| Compound | Space group | System | Method | Remark | Ordinary low-field Hall coefficient R_H for B ∥ a at 295 K (negative for electrons) [×10⁻¹⁰ m³/C] | Ordinary R_H at 295 K (H ∥ b, low-field limit, negative if electron-like) [×10⁻¹⁰ m³/C] | low-field ordinary Hall coefficient R_H at 295 K for B ∥ c [×10⁻¹⁰ m³/C] | Direction-averaged ordinary low-field Hall coefficient R_H at 295 K (negative for electrons) [×10⁻¹⁰ m³/C] |
|---|---|---|---|---|---|---|---|---|
| orthorhombic LaNi2AsN | Cmcm, #63 | r2SCAN-optimized geometry with lattice parameters a < c < b | PBEsol + Boltzmann transport with a constant relaxation time | the same calculation in r2SCAN missed its lab check on Hall coefficients for a constant mean free path; a component's sign depends on the scattering that is assumed | -1.01 | 0.219 | -2.43 | -1.07 |
| orthorhombic Y-Pd compound YPd | Cmcm, #63 | r2SCAN-optimized geometry with lattice parameters a < c < b | r2SCAN + SOC + Boltzmann transport with a constant mean free path | the same calculation in r2SCAN missed its lab check; the mean Hall coefficient's sign depends on the scattering that is assumed; so anisotropic that a polycrystal's value can lie far from the mean | -0.124 | 0.456 | 0.192 | 0.175 |